Relaxed structures from a DFT study of the reaction AsCl3(g) → AsCl2* + Cl* (dissociative adsorption; the two halves go to the two atoms of one dimer) at whichever two nearby dimer atoms give the lowest path (bare Ge and bare Ge) on clean Ge(001)-2×1

They can include metastable forms and reference structures, such as a clean host or a free molecule. Learned potentials proposed many of the starting structures, and made any amorphous part.

A slab (AsCl3Ge112H32), relaxed in r2SCAN+rVV10 with the first 64 atoms held:
148
Lattice="16.001 0 0 0 16.001 0 0 0 27.5" pbc="T T F"
H 2 0.829 6
H 6 0.829 6
H 10.001 0.829 6
H 14.001 0.829 6
H 2 3.171 6
H 6 3.171 6
H 10.001 3.171 6
H 14.001 3.171 6
H 2 4.829 6
H 6 4.829 6
H 10.001 4.829 6
H 14.001 4.829 6
H 2 7.171 6
H 6 7.171 6
H 10.001 7.171 6
H 14.001 7.171 6
H 2 8.83 6
H 6 8.83 6
H 10.001 8.83 6
H 14.001 8.83 6
H 2 11.172 6
H 6 11.172 6
H 10.001 11.172 6
H 14.001 11.172 6
H 2 12.83 6
H 6 12.83 6
H 10.001 12.83 6
H 14.001 12.83 6
H 2 15.172 6
H 6 15.172 6
H 10.001 15.172 6
H 14.001 15.172 6
Ge 2 2 7
Ge 6 2 7
Ge 10.001 2 7
Ge 14.001 2 7
Ge 2 6 7
Ge 6 6 7
Ge 10.001 6 7
Ge 14.001 6 7
Ge 2 10.001 7
Ge 6 10.001 7
Ge 10.001 10.001 7
Ge 14.001 10.001 7
Ge 2 14.001 7
Ge 6 14.001 7
Ge 10.001 14.001 7
Ge 14.001 14.001 7
Ge 0 2 8.414
Ge 4 2 8.414
Ge 8.001 2 8.414
Ge 12.001 2 8.414
Ge 0 6 8.414
Ge 4 6 8.414
Ge 8.001 6 8.414
Ge 12.001 6 8.414
Ge 0 10.001 8.414
Ge 4 10.001 8.414
Ge 8.001 10.001 8.414
Ge 12.001 10.001 8.414
Ge 0 14.001 8.414
Ge 4 14.001 8.414
Ge 8.001 14.001 8.414
Ge 12.001 14.001 8.414
Ge 4.065 -0.001 9.825
Ge 7.987 0.001 9.824
Ge 12.061 -0.001 9.826
Ge 15.99 0.001 9.825
Ge 4.014 4 9.824
Ge 7.94 4.002 9.826
Ge 12.012 4.001 9.826
Ge 15.937 4.001 9.825
Ge 4.062 8 9.823
Ge 7.981 7.997 9.819
Ge 12.062 7.999 9.823
Ge 15.99 8 9.823
Ge 4.013 12.001 9.824
Ge 7.939 12.003 9.822
Ge 12.013 12.001 9.823
Ge 15.939 12.002 9.823
Ge 2.034 0 11.146
Ge 10.027 0 11.149
Ge 1.968 4 11.144
Ge 2.032 8.002 11.146
Ge 10.023 7.994 11.134
Ge 1.968 12 11.145
Ge 9.968 12.004 11.142
Ge 9.97 4.001 11.154
Ge 14.032 0.002 11.329
Ge 5.971 3.998 11.33
Ge 13.969 4.002 11.332
Ge 6.029 7.999 11.327
Ge 14.033 8 11.325
Ge 5.971 12.002 11.325
Ge 13.972 12.004 11.327
Ge 6.034 15.999 11.333
Ge 2.001 2.001 12.535
Ge 10.003 1.999 12.541
Ge 2.001 6 12.532
Ge 10.008 6.007 12.543
Ge 2 10.001 12.537
Ge 10.002 9.989 12.504
Ge 2.005 14 12.534
Ge 10.013 14.002 12.535
Ge 6.004 1.999 12.793
Ge 14.003 2.001 12.792
Ge 5.999 5.998 12.788
Ge 14.006 6.005 12.794
Ge 6.001 10.002 12.781
Ge 14.008 9.999 12.779
Ge 6.01 13.996 12.795
Ge 14.008 14.004 12.79
Ge 3.916 1.872 14.129
Ge 11.917 1.875 14.134
Ge 0.089 2.128 14.13
Ge 8.091 2.127 14.135
Ge 0.092 5.871 14.13
Ge 8.085 5.865 14.129
Ge 3.914 6.131 14.127
Ge 11.923 6.134 14.142
Ge 3.917 9.876 14.126
Ge 11.897 9.88 14.064
Ge 0.084 10.131 14.131
Ge 8.094 10.131 14.103
Ge 0.092 13.871 14.129
Ge 8.103 13.873 14.133
Ge 3.919 14.13 14.13
Ge 11.913 14.152 14.108
Ge 0.991 -0.001 14.916
Ge 9.003 0.002 14.922
Ge 3.016 4.001 14.916
Ge 11.013 4.004 14.925
Ge 0.989 8.002 14.914
Ge 8.973 8.001 14.89
Ge 3.015 12.003 14.919
Ge 11.101 12.008 14.99
Ge 3.381 0.001 15.742
Ge 11.391 0 15.747
Ge 0.626 4 15.743
Ge 8.622 4 15.745
Ge 3.38 8.004 15.739
Ge 11.36 8.041 15.701
Ge 0.622 12.001 15.746
Ge 8.645 11.983 15.723
Cl 12.096 11.847 17.389
As 10.479 10.409 18.116
Cl 11.739 9.287 19.5
Cl 9.536 11.715 19.584

A slab (AsCl3Ge112H32), relaxed in r2SCAN+rVV10 with the first 64 atoms held:
148
Lattice="16.001 0 0 0 16.001 0 0 0 27.5" pbc="T T F"
H 2 0.829 6
H 6 0.829 6
H 10.001 0.829 6
H 14.001 0.829 6
H 2 3.171 6
H 6 3.171 6
H 10.001 3.171 6
H 14.001 3.171 6
H 2 4.829 6
H 6 4.829 6
H 10.001 4.829 6
H 14.001 4.829 6
H 2 7.171 6
H 6 7.171 6
H 10.001 7.171 6
H 14.001 7.171 6
H 2 8.83 6
H 6 8.83 6
H 10.001 8.83 6
H 14.001 8.83 6
H 2 11.172 6
H 6 11.172 6
H 10.001 11.172 6
H 14.001 11.172 6
H 2 12.83 6
H 6 12.83 6
H 10.001 12.83 6
H 14.001 12.83 6
H 2 15.172 6
H 6 15.172 6
H 10.001 15.172 6
H 14.001 15.172 6
Ge 2 2 7
Ge 6 2 7
Ge 10.001 2 7
Ge 14.001 2 7
Ge 2 6 7
Ge 6 6 7
Ge 10.001 6 7
Ge 14.001 6 7
Ge 2 10.001 7
Ge 6 10.001 7
Ge 10.001 10.001 7
Ge 14.001 10.001 7
Ge 2 14.001 7
Ge 6 14.001 7
Ge 10.001 14.001 7
Ge 14.001 14.001 7
Ge 0 2 8.414
Ge 4 2 8.414
Ge 8.001 2 8.414
Ge 12.001 2 8.414
Ge 0 6 8.414
Ge 4 6 8.414
Ge 8.001 6 8.414
Ge 12.001 6 8.414
Ge 0 10.001 8.414
Ge 4 10.001 8.414
Ge 8.001 10.001 8.414
Ge 12.001 10.001 8.414
Ge 0 14.001 8.414
Ge 4 14.001 8.414
Ge 8.001 14.001 8.414
Ge 12.001 14.001 8.414
Ge 4.061 0.001 9.821
Ge 7.986 0.002 9.821
Ge 12.064 0 9.823
Ge 15.988 0.001 9.824
Ge 4.014 4 9.826
Ge 7.937 4.001 9.825
Ge 12.011 4 9.827
Ge 15.937 4 9.823
Ge 4.062 7.999 9.821
Ge 7.986 7.999 9.821
Ge 12.063 8 9.824
Ge 15.989 8 9.823
Ge 4.014 12 9.824
Ge 7.946 12.001 9.826
Ge 12.016 12.001 9.825
Ge 15.937 12.001 9.825
Ge 2.032 0 11.144
Ge 10.028 0.002 11.139
Ge 1.967 4 11.144
Ge 2.033 8.001 11.144
Ge 10.027 8 11.141
Ge 1.968 12 11.144
Ge 9.965 4.003 11.153
Ge 9.976 12 11.152
Ge 6.028 0.006 11.322
Ge 14.032 -0.001 11.328
Ge 5.972 4.002 11.332
Ge 13.971 3.998 11.328
Ge 6.029 7.995 11.324
Ge 14.033 7.998 11.327
Ge 5.975 12 11.324
Ge 13.971 12 11.333
Ge 2 2 12.535
Ge 10.003 1.997 12.537
Ge 2.002 6.001 12.533
Ge 10 6.008 12.541
Ge 2.003 10.001 12.536
Ge 10.026 9.992 12.529
Ge 2.001 14.001 12.533
Ge 10.027 14.01 12.526
Ge 6.001 2.001 12.79
Ge 14.003 1.998 12.79
Ge 6.005 6.002 12.797
Ge 14.005 5.997 12.786
Ge 5.994 9.995 12.777
Ge 14.006 9.995 12.789
Ge 5.99 14.006 12.775
Ge 14.004 14.005 12.793
Ge 3.915 1.872 14.128
Ge 11.917 1.869 14.132
Ge 0.088 2.128 14.13
Ge 8.087 2.14 14.131
Ge 0.089 5.869 14.127
Ge 8.091 5.874 14.142
Ge 3.915 6.131 14.127
Ge 11.922 6.132 14.123
Ge 11.917 9.842 14.112
Ge 3.917 9.87 14.13
Ge 0.089 10.128 14.128
Ge 8.09 10.074 14.091
Ge 0.09 13.87 14.129
Ge 8.087 13.93 14.088
Ge 3.913 14.133 14.127
Ge 11.91 14.148 14.115
Ge 0.989 -0.001 14.916
Ge 9.007 0.027 14.924
Ge 3.015 4.002 14.914
Ge 11.019 4.003 14.91
Ge 0.988 7.998 14.915
Ge 3.018 12.001 14.914
Ge 9.012 7.986 14.955
Ge 11.126 11.992 14.997
Ge 8.674 12.002 15.545
Ge 3.381 0.002 15.743
Ge 0.625 4 15.743
Ge 8.63 4.002 15.743
Ge 3.38 7.999 15.744
Ge 0.626 11.999 15.744
Ge 11.394 -0.001 15.751
Ge 11.419 7.991 15.759
Cl 11.571 11.957 17.49
Cl 9.041 9.726 18.159
As 9.438 11.852 18.387
Cl 10.345 11.701 20.465

A slab (AsCl3Ge112H32), relaxed in r2SCAN+rVV10 with the first 64 atoms held:
148
Lattice="16.001 0 0 0 16.001 0 0 0 27.5" pbc="T T F"
H 2 0.829 6
H 6 0.829 6
H 10.001 0.829 6
H 14.001 0.829 6
H 2 3.171 6
H 6 3.171 6
H 10.001 3.171 6
H 14.001 3.171 6
H 2 4.829 6
H 6 4.829 6
H 10.001 4.829 6
H 14.001 4.829 6
H 2 7.171 6
H 6 7.171 6
H 10.001 7.171 6
H 14.001 7.171 6
H 2 8.83 6
H 6 8.83 6
H 10.001 8.83 6
H 14.001 8.83 6
H 2 11.172 6
H 6 11.172 6
H 10.001 11.172 6
H 14.001 11.172 6
H 2 12.83 6
H 6 12.83 6
H 10.001 12.83 6
H 14.001 12.83 6
H 2 15.172 6
H 6 15.172 6
H 10.001 15.172 6
H 14.001 15.172 6
Ge 2 2 7
Ge 6 2 7
Ge 10.001 2 7
Ge 14.001 2 7
Ge 2 6 7
Ge 6 6 7
Ge 10.001 6 7
Ge 14.001 6 7
Ge 2 10.001 7
Ge 6 10.001 7
Ge 10.001 10.001 7
Ge 14.001 10.001 7
Ge 2 14.001 7
Ge 6 14.001 7
Ge 10.001 14.001 7
Ge 14.001 14.001 7
Ge 0 2 8.414
Ge 4 2 8.414
Ge 8.001 2 8.414
Ge 12.001 2 8.414
Ge 0 6 8.414
Ge 4 6 8.414
Ge 8.001 6 8.414
Ge 12.001 6 8.414
Ge 0 10.001 8.414
Ge 4 10.001 8.414
Ge 8.001 10.001 8.414
Ge 12.001 10.001 8.414
Ge 0 14.001 8.414
Ge 4 14.001 8.414
Ge 8.001 14.001 8.414
Ge 12.001 14.001 8.414
Ge 4.066 0 9.824
Ge 15.987 0 9.829
Ge 4.018 3.999 9.824
Ge 7.943 4.001 9.827
Ge 12.017 3.998 9.822
Ge 15.946 4 9.822
Ge 4.061 8 9.825
Ge 7.972 7.996 9.818
Ge 12.045 8 9.824
Ge 15.991 7.999 9.823
Ge 4.016 12.002 9.822
Ge 7.935 12.006 9.821
Ge 12.015 12.004 9.82
Ge 15.948 12.005 9.818
Ge 7.997 15.999 9.834
Ge 12.061 15.999 9.83
Ge 2.034 0.002 11.147
Ge 1.974 4.001 11.146
Ge 9.98 3.995 11.149
Ge 2.031 8.003 11.15
Ge 10.006 7.987 11.14
Ge 1.973 12.003 11.144
Ge 9.971 12.004 11.133
Ge 10.041 15.984 11.173
Ge 6.033 0 11.332
Ge 14.027 -0.001 11.339
Ge 5.973 4.002 11.331
Ge 13.977 3.994 11.322
Ge 6.025 8 11.337
Ge 14.022 8 11.312
Ge 5.968 12.003 11.328
Ge 13.98 12.019 11.313
Ge 2.002 2.002 12.536
Ge 9.998 1.998 12.547
Ge 2.002 6 12.535
Ge 9.965 5.99 12.531
Ge 1.996 10.006 12.535
Ge 9.928 10.002 12.483
Ge 2.003 14.001 12.534
Ge 10.011 13.973 12.568
Ge 14.039 10.011 12.747
Ge 6 2.001 12.792
Ge 14.005 2.004 12.798
Ge 6.003 5.994 12.8
Ge 14.034 6 12.772
Ge 5.996 10.009 12.79
Ge 6.004 14.001 12.792
Ge 14 14 12.807
Ge 11.898 10.026 13.961
Ge 3.914 1.876 14.131
Ge 11.916 1.868 14.141
Ge 0.092 2.13 14.134
Ge 8.083 2.127 14.141
Ge 0.099 5.873 14.134
Ge 8.099 5.868 14.125
Ge 11.93 6.011 14.078
Ge 3.912 6.136 14.132
Ge 3.91 9.874 14.128
Ge 0.091 10.131 14.13
Ge 8.088 10.149 14.108
Ge 0.094 13.867 14.132
Ge 8.083 13.855 14.144
Ge 3.915 14.129 14.129
Ge 11.923 14.128 14.175
Ge 3.014 4.007 14.92
Ge 0.987 8.004 14.923
Ge 3.01 12.001 14.918
Ge 0.991 15.999 14.915
Ge 8.985 15.992 14.915
Ge 10.952 3.953 14.957
Ge 10.976 12.021 15.015
Ge 8.675 8.017 15.194
Ge 11.175 8.058 15.207
Ge 3.38 0.001 15.74
Ge 11.371 0.009 15.755
Ge 0.621 4.002 15.751
Ge 8.567 4.006 15.764
Ge 3.382 8.007 15.754
Ge 0.615 11.997 15.752
Ge 8.549 11.983 15.783
Cl 14.13 8.293 16.947
Cl 8.201 8.029 17.352
As 11.993 8.331 17.531
Cl 11.682 10.523 17.647

A slab (AsCl3Ge112H32), relaxed in r2SCAN+rVV10 with the first 64 atoms held:
148
Lattice="16.001 0 0 0 16.001 0 0 0 27.5" pbc="T T F"
H 2 0.829 6
H 6 0.829 6
H 10.001 0.829 6
H 14.001 0.829 6
H 2 3.171 6
H 6 3.171 6
H 10.001 3.171 6
H 14.001 3.171 6
H 2 4.829 6
H 6 4.829 6
H 10.001 4.829 6
H 14.001 4.829 6
H 2 7.171 6
H 6 7.171 6
H 10.001 7.171 6
H 14.001 7.171 6
H 2 8.83 6
H 6 8.83 6
H 10.001 8.83 6
H 14.001 8.83 6
H 2 11.172 6
H 6 11.172 6
H 10.001 11.172 6
H 14.001 11.172 6
H 2 12.83 6
H 6 12.83 6
H 10.001 12.83 6
H 14.001 12.83 6
H 2 15.172 6
H 6 15.172 6
H 10.001 15.172 6
H 14.001 15.172 6
Ge 2 2 7
Ge 6 2 7
Ge 10.001 2 7
Ge 14.001 2 7
Ge 2 6 7
Ge 6 6 7
Ge 10.001 6 7
Ge 14.001 6 7
Ge 2 10.001 7
Ge 6 10.001 7
Ge 10.001 10.001 7
Ge 14.001 10.001 7
Ge 2 14.001 7
Ge 6 14.001 7
Ge 10.001 14.001 7
Ge 14.001 14.001 7
Ge 0 2 8.414
Ge 4 2 8.414
Ge 8.001 2 8.414
Ge 12.001 2 8.414
Ge 0 6 8.414
Ge 4 6 8.414
Ge 8.001 6 8.414
Ge 12.001 6 8.414
Ge 0 10.001 8.414
Ge 4 10.001 8.414
Ge 8.001 10.001 8.414
Ge 12.001 10.001 8.414
Ge 0 14.001 8.414
Ge 4 14.001 8.414
Ge 8.001 14.001 8.414
Ge 12.001 14.001 8.414
Ge 4.053 0.004 9.817
Ge 7.981 -0.001 9.824
Ge 12.065 0.002 9.821
Ge 15.987 0.003 9.82
Ge 4.015 4.001 9.832
Ge 7.941 3.999 9.835
Ge 12.001 3.995 9.836
Ge 15.934 4.001 9.826
Ge 4.06 7.997 9.821
Ge 7.987 8.004 9.831
Ge 12.061 7.999 9.825
Ge 15.989 7.999 9.823
Ge 4.01 12 9.82
Ge 7.947 12.001 9.82
Ge 12.036 12.001 9.81
Ge 15.945 12 9.821
Ge 2.026 0.007 11.143
Ge 10.032 0.011 11.139
Ge 1.964 4.004 11.147
Ge 2.031 7.998 11.146
Ge 1.971 11.999 11.147
Ge 9.998 11.981 11.117
Ge 9.962 4 11.179
Ge 10.036 7.977 11.156
Ge 6.015 0.021 11.317
Ge 14.033 0.013 11.323
Ge 5.974 4.013 11.344
Ge 13.964 4.005 11.331
Ge 6.02 7.986 11.328
Ge 14.032 7.989 11.324
Ge 5.972 11.995 11.314
Ge 13.98 11.997 11.326
Ge 1.994 2.003 12.537
Ge 1.994 6.002 12.543
Ge 1.999 9.998 12.535
Ge 9.993 10.009 12.512
Ge 1.998 14.006 12.525
Ge 10.02 13.981 12.483
Ge 9.989 1.978 12.57
Ge 9.96 5.995 12.571
Ge 5.942 14.01 12.747
Ge 5.99 2.006 12.803
Ge 13.992 2.006 12.793
Ge 6.012 6.006 12.825
Ge 13.977 5.999 12.801
Ge 5.963 9.997 12.769
Ge 14.009 9.99 12.777
Ge 14.023 14.009 12.77
Ge 8.077 9.95 14.03
Ge 8.064 14.023 13.991
Ge 3.901 1.877 14.135
Ge 11.912 1.885 14.147
Ge 0.079 2.132 14.131
Ge 0.072 5.871 14.129
Ge 3.91 6.14 14.138
Ge 11.89 6.147 14.144
Ge 11.921 9.802 14.104
Ge 3.902 9.869 14.137
Ge 0.086 10.122 14.124
Ge 0.093 13.874 14.124
Ge 3.893 14.135 14.131
Ge 11.932 14.178 14.088
Ge 8.064 2.157 14.169
Ge 8.1 5.931 14.169
Ge 0.986 0.005 14.916
Ge 3.005 4.011 14.921
Ge 10.986 4.016 14.914
Ge 0.984 7.994 14.919
Ge 3.008 11.999 14.923
Ge 11.235 11.993 14.878
Ge 8.984 0.04 15.004
Ge 8.744 12.004 15.186
Ge 8.851 8.003 15.308
Ge 0.613 4.003 15.744
Ge 0.604 11.998 15.744
Ge 3.378 0.003 15.752
Ge 11.417 -0.001 15.764
Ge 8.612 4.034 15.751
Ge 3.376 8.004 15.762
Ge 11.388 8.001 15.796
Cl 5.83 12.211 16.915
Cl 7.846 8.291 17.27
As 7.953 12.172 17.527
Cl 8.316 14.355 17.732

A slab (AsCl3Ge112H32), relaxed in r2SCAN+rVV10 with the first 64 atoms held:
148
Lattice="16.001 0 0 0 16.001 0 0 0 27.5" pbc="T T F"
H 2 0.829 6
H 6 0.829 6
H 10.001 0.829 6
H 14.001 0.829 6
H 2 3.171 6
H 6 3.171 6
H 10.001 3.171 6
H 14.001 3.171 6
H 2 4.829 6
H 6 4.829 6
H 10.001 4.829 6
H 14.001 4.829 6
H 2 7.171 6
H 6 7.171 6
H 10.001 7.171 6
H 14.001 7.171 6
H 2 8.83 6
H 6 8.83 6
H 10.001 8.83 6
H 14.001 8.83 6
H 2 11.172 6
H 6 11.172 6
H 10.001 11.172 6
H 14.001 11.172 6
H 2 12.83 6
H 6 12.83 6
H 10.001 12.83 6
H 14.001 12.83 6
H 2 15.172 6
H 6 15.172 6
H 10.001 15.172 6
H 14.001 15.172 6
Ge 2 2 7
Ge 6 2 7
Ge 10.001 2 7
Ge 14.001 2 7
Ge 2 6 7
Ge 6 6 7
Ge 10.001 6 7
Ge 14.001 6 7
Ge 2 10.001 7
Ge 6 10.001 7
Ge 10.001 10.001 7
Ge 14.001 10.001 7
Ge 2 14.001 7
Ge 6 14.001 7
Ge 10.001 14.001 7
Ge 14.001 14.001 7
Ge 0 2 8.414
Ge 4 2 8.414
Ge 8.001 2 8.414
Ge 12.001 2 8.414
Ge 0 6 8.414
Ge 4 6 8.414
Ge 8.001 6 8.414
Ge 12.001 6 8.414
Ge 0 10.001 8.414
Ge 4 10.001 8.414
Ge 8.001 10.001 8.414
Ge 12.001 10.001 8.414
Ge 0 14.001 8.414
Ge 4 14.001 8.414
Ge 8.001 14.001 8.414
Ge 12.001 14.001 8.414
Ge 4.063 0 9.822
Ge 8.005 0.006 9.838
Ge 12.06 0.002 9.836
Ge 15.979 -0.001 9.834
Ge 4.013 3.997 9.82
Ge 7.934 3.998 9.821
Ge 12.017 4.004 9.827
Ge 15.949 3.994 9.813
Ge 4.052 8 9.818
Ge 7.971 8.004 9.814
Ge 12.057 7.999 9.819
Ge 15.984 8.004 9.822
Ge 4.009 12.002 9.824
Ge 7.952 11.999 9.821
Ge 12.023 11.999 9.829
Ge 15.937 12.003 9.823
Ge 1.973 3.993 11.142
Ge 9.962 3.996 11.145
Ge 2.026 8.001 11.144
Ge 10.012 8.041 11.122
Ge 1.966 12.002 11.148
Ge 9.976 12.027 11.15
Ge 2.033 15.998 11.144
Ge 10.043 0.007 11.188
Ge 5.968 3.983 11.325
Ge 13.99 3.974 11.312
Ge 6.018 7.994 11.317
Ge 14.024 8.019 11.324
Ge 5.977 12.006 11.312
Ge 13.982 12.012 11.338
Ge 6.034 15.999 11.322
Ge 14.022 15.979 11.352
Ge 2.007 1.997 12.536
Ge 2 5.995 12.521
Ge 9.978 6.04 12.48
Ge 2.003 10 12.535
Ge 10.061 10.013 12.521
Ge 2.002 14.002 12.541
Ge 10.022 2.031 12.582
Ge 10.062 14.003 12.564
Ge 14.067 5.987 12.731
Ge 6.009 1.987 12.796
Ge 14.013 1.991 12.802
Ge 5.97 5.99 12.771
Ge 5.972 10.004 12.761
Ge 14.001 10.009 12.797
Ge 5.997 13.998 12.781
Ge 13.958 13.991 12.84
Ge 11.943 5.964 13.959
Ge 8.089 10.068 14.04
Ge 3.921 1.862 14.132
Ge 0.1 2.12 14.133
Ge 8.091 2.113 14.148
Ge 8.055 5.785 14.095
Ge 0.107 5.865 14.126
Ge 3.899 6.122 14.125
Ge 3.91 9.87 14.134
Ge 0.089 10.131 14.125
Ge 11.917 10.173 14.132
Ge 0.079 13.862 14.128
Ge 8.098 13.949 14.098
Ge 3.918 14.126 14.133
Ge 11.948 1.837 14.182
Ge 11.877 13.932 14.207
Ge 9.064 0.016 14.935
Ge 3.011 3.988 14.915
Ge 8.828 7.931 14.887
Ge 0.983 8.004 14.917
Ge 3.016 12.001 14.923
Ge 0.992 15.985 14.918
Ge 11.035 3.964 15.019
Ge 11.322 7.993 15.161
Ge 8.973 11.992 15.351
Ge 0.62 3.997 15.749
Ge 3.383 7.994 15.749
Ge 0.623 11.996 15.746
Ge 11.428 15.922 15.721
Ge 3.385 15.995 15.748
Ge 8.59 3.983 15.766
Ge 11.5 12.003 15.814
Cl 14.187 7.666 16.945
Cl 7.833 11.939 17.242
As 12.053 7.624 17.509
Cl 11.743 5.42 17.594
